Calculated properties

According to LAK on r2SCAN geometries, an In atom (bonded to 5 O; 3.91 Å from the defect) at an O vacancy with one H 2.8 Å away (charge -1; as H on metal; the missing O was bonded to 3 In; the metals nearest to the vacant site are In at 1.5 Å, In at 1.9 Å, In at 2.3 Å, In at 2.8 Å and In at 3.4 Å) in amorphous In-Zn oxide (In:Zn = 5:1) (remark: such values missed their lab check, which had only other elements; a learned potential made the glass; metals trap two of the electrons, and in HSE06 such forms are almost never as stable as charge +1) has a quadrupole coupling C_Q of ¹¹⁵In of -143 MHz.
At the LAK on r2SCAN geometries level, an In atom (bonded to 5 O; 2.98 Å from the defect) at an O vacancy holding two H (charge +2; as one H on metal and a hydroxyl; the missing O was bonded to 1 In and 3 Zn; nearest metals In at 1.9 Å, Zn at 2.2 Å, Zn at 2.2 Å, Zn at 2.3 Å and In at 3.3 Å) in amorphous indium zinc oxide with an atomic In:Zn ratio of 1:3 (remark: such values missed their lab check, which had only other elements; a learned potential made the glass; the sign means little, as η is near 1) shows a quadrupole coupling C_Q of ¹¹⁵In of 83 MHz.
According to LAK on r2SCAN geometries, an In atom (bonded to 4 O; to 5 O without the defect; 3.29 Å from the defect) at interstitial H (charge -1; as H on metal; nearest metals Zn at 1.7 Å, In at 2.0 Å, Ga at 3.0 Å, In at 3.3 Å and Zn at 3.4 Å) in amorphous indium gallium zinc oxide with an atomic ratio of In:Ga:Zn = 3:2:1 (remark: such values missed their lab check, which had only other elements; a learned potential made the glass; usually not the lowest form at this charge; includes a lasting rearrangement of the glass) has a quadrupole coupling C_Q of ¹¹⁵In of 296 MHz.
According to HSE06 on r2SCAN geometries, an In atom (bonded to 5 O at 2.05 to 2.25 Å) in amorphous indium zinc oxide with an atomic In:Zn ratio of 2:1 (non-defective cell, melt-quench realization 7) (remark: such values missed their lab check, which had only other elements; a learned potential made the glass) has a quadrupole coupling C_Q of ¹¹⁵In of -209 MHz.
According to HSE06 on r2SCAN geometries, an In atom (bonded to 5 O at 2.06 to 2.53 Å) in amorphous In-Zn oxide (In:Zn = 1:2) (defect-free, quenched sample 7) (remark: such values missed their lab check, which had only other elements; a learned potential made the glass; the sign means little, as η is near 1) has a quadrupole coupling C_Q of ¹¹⁵In of -210 MHz.
At the LAK on r2SCAN geometries level, an In atom (bonded to 5 O; to 6 O without the defect; 2.60 Å from the defect) at an O vacancy (charge +2; the missing O was bonded to 3 In and 1 Ga; nearest metals In at 2.1 Å, Ga at 2.2 Å, In at 2.3 Å, In at 2.6 Å and Ga at 3.4 Å) in amorphous indium gallium oxide with an atomic In:Ga ratio of 1:1 (remark: such values missed their lab check, which had only other elements; a learned potential made the glass) shows a quadrupole coupling C_Q of ¹¹⁵In of 177 MHz.
At the DFT-r2SCAN level, an In atom (bonded to 5 O; 2.94 Å from the defect) at interstitial H (charge -1; as a hydroxyl; nearest metals Zn at 2.4 Å, Zn at 2.5 Å, Zn at 2.7 Å, Zn at 2.8 Å and Zn at 2.8 Å) in amorphous indium zinc oxide with an atomic In:Zn ratio of 1:5 (remark: such values missed their lab check, which had only other elements; a learned potential made the glass; it may ionize in a larger cell; metals trap two of the electrons, and in HSE06 such forms are almost never as stable as charge +1; the sign means little, as η is near 1) shows a quadrupole coupling C_Q of ¹¹⁵In of -235 MHz and a field-gradient asymmetry η of 0.94.
At the LAK on r2SCAN geometries level, an In atom (bonded to 6 O; 3.89 Å from the defect) at an O vacancy with one H 4.2 Å away (charge -1; as H on metal; the missing O was bonded to 1 In and 2 Ga; the metals nearest to the vacant site are Zn at 1.7 Å, In at 1.8 Å, In at 2.3 Å, In at 2.4 Å and Ga at 3.5 Å) in amorphous indium gallium zinc oxide with an atomic ratio of In:Ga:Zn = 4:1:1 (remark: such values missed their lab check, which had only other elements; a learned potential made the glass; metals trap two of the electrons, and in HSE06 such forms are almost never as stable as charge +1) shows a quadrupole coupling C_Q of ¹¹⁵In of 232 MHz.
At the LAK on r2SCAN geometries level, an In atom (bonded to 5 O; 3.38 Å from the defect) at an O vacancy (charge +2; the missing O was bonded to 3 In; nearest metals In at 2.3 Å, In at 2.4 Å, In at 2.5 Å, Zn at 3.2 Å and In at 3.4 Å) in amorphous indium gallium zinc oxide with an atomic ratio of In:Ga:Zn = 2:1:2 (remark: such values missed their lab check, which had only other elements; a learned potential made the glass; includes a lasting rearrangement of the glass) shows a quadrupole coupling C_Q of ¹¹⁵In of -286 MHz.
At the LAK on r2SCAN geometries level, an In atom (bonded to 6 O; to 5 O without the defect; 2.73 Å from the defect) at an O vacancy holding two H (charge +2; as one H on metal and a hydroxyl; the missing O was bonded to 2 In and 2 Ga; nearest metals Ga at 1.9 Å, In at 2.2 Å, In at 2.3 Å, Ga at 3.3 Å and Ga at 3.5 Å) in amorphous indium gallium oxide with an atomic In:Ga ratio of 2:1 (remark: such values missed their lab check, which had only other elements; a learned potential made the glass; the sign means little, as η is near 1) shows a quadrupole coupling C_Q of ¹¹⁵In of -174 MHz.
According to HSE06 on r2SCAN geometries, an In atom (bonded to 5 O at 2.09 to 2.19 Å) in amorphous indium zinc oxide with an atomic In:Zn ratio of 1:1 (non-defective cell, melt-quench realization 6) (remark: such values missed their lab check, which had only other elements; a learned potential made the glass) has a quadrupole coupling C_Q of ¹¹⁵In of 342 MHz.
At the DFT-r2SCAN level, an In atom (bonded to 5 O; to 4 O without the defect; 3.30 Å from the defect) at interstitial H (charge +1; as a hydroxyl; nearest metals Ga at 2.4 Å, Ga at 2.6 Å, In at 2.6 Å, Zn at 2.8 Å and In at 3.3 Å) in amorphous In-Ga-Zn oxide (In:Ga:Zn = 1:4:1) (remark: such values missed their lab check, which had only other elements; a learned potential made the glass; includes a lasting rearrangement of the glass) shows a quadrupole coupling C_Q of ¹¹⁵In of -235 MHz and a field-gradient asymmetry η of 0.14.